Computed values

We ran MACE-MPA-0 (machine-learned potential) on CSbTa6 (space group R-3, No. 148) and found that its cell volume per atom is 16.9 Å3/atom.

We ran hybrid DFT (HSE06) on AuCsF4Rb2 (space group Imm2, No. 44) and found that its frequency of the lowest Γ-point optical mode (negative values denote imaginary frequencies) is -180.0 cm^-1.

When BaCaCu2Ag2 (space group P-3m1) is calculated with hybrid DFT (HSE06) (remark: without LO-TO splitting), the highest-frequency Γ mode without LO–TO splitting is 173 cm^-1.

We ran N12 on AgI2K2ORb (space group I4mm, No. 107) and found that its frequency of the lowest Γ-point optical mode (negative values denote imaginary frequencies) is 10.79 cm^-1, its average ε∞ is 3.149, its static refractive index n(0) averaged over directions is 1.775 and its Δn (ne − no) is 0.115.

When beta-magnesium silver antimonide is calculated with DFT (r2SCAN), the cell parameter a is 4.392 Å, the lattice parameter c is 6.901 Å, the volumetric mass density is 6.334 g/cm^3 and the mean nearest-neighbor separation is 2.892 Å.

We ran DFT (PBEsol) on ordered Ge0.125Si0.875 (space group Cm, No. 8) (-2.4% equibiaxial strain in (001)) and found that its frequency of the lowest Γ-point optical mode (negative values denote imaginary frequencies) is 78.23 cm^-1.

When As4In6PSb (space group P3m1, No. 156) is calculated with DFT (PBEsol), the cell volume per atom is 28.7 Å3/atom.

When MgSc4Zr (space group P4/mmm, No. 123) is calculated with TPSS, the N(E) within ~0.2 eV of EF is 1.516 states/eV per atom.

We ran DFT (PBEsol) on Ag3SbTe4 (space group I-42m, No. 121) and found that its N(E) within ~0.2 eV of EF is 0.297 states/eV per atom, its GH is 11.45 GPa, its VRH Young's modulus is 31.78 GPa, its C11 is 57.12 GPa, its C12 is 42.87 GPa and its C13 is 42.67 GPa.

We ran DFT-LDA on CGaNbSc2 (space group P4/mmm, No. 123) and found that its E_f is -0.56 eV per atom.

We ran optB88-vdW on NiSn4 (space group I4/mmm) and found that its N(E) within ~0.2 eV of EF is 0.503 states/eV per atom.

When Ni5Sn (space group Cmmm) is calculated with DFT (PBEsol), the magnetic moment is 0.05 Bohr magnetons per atom.

We ran mBEEF on CuNV2Zr (space group P4/mmm, No. 123) and found that its cell volume per atom is 13.4 Å3/atom.

We ran DFT-LDA on LaMgPd2Si (space group I-4m2, No. 119) and found that its N(E) within ~0.2 eV of EF is 0.619 states/eV per atom.

When ordered HgTeSe1.5S0.5 (space group Cm, No. 8) (+1.5% (001) biaxial strain, out-of-plane dimension fixed) is calculated with r²SCAN+D3(BJ), the mean nearest-neighbor separation is 2.558 Å, the shortest Se–neighbor distance in the first coordination shell is 2.516 Å and the maximum distance from Se to its first-shell neighbors is 2.827 Å.

When LaTi2Si2C (space group P4/mmm) is calculated with DFT (r2SCAN), the volumetric mass density is 4.935 g/cm^3, the mean nearest-neighbor separation is 2.342 Å, the cell parameter a is 4.203 Å, the lattice parameter c is 5.768 Å and the average of the 2 shortest interatomic distances from the Ti site is 2.102 Å.